VNbC2 (P-6m2)
functional: PBE
mass density: 6.637 g/cm^3
avg. NN distance r$_{NN}$: 2.171 Å
length of lattice vector a: 2.963 Å
cell length c: 5.525 Å
mean V-site bond distance (CN = 6): 2.142 Å

W2Ti2Si3Ge (Pmm2), +2% biaxial strain in the (010) plane
functional: PET-OMat-S (machine-learned potential)
atomic volume: 15.3 Å^3/atom